Simulation summary

At the HSE06 on r²SCAN geometries level, an extra Co atom in porous organosilicate glass (SiCOH) with two methyl groups to three Si (mean over cells' lowest sites) (remark: not checked against measurements; the glass is a bond-switching model; this method may prefer other sites) shows a (+/0) level relative to the valence band maximum of 4.51 eV and a (0/-) level relative to the valence band maximum of 5.62 eV.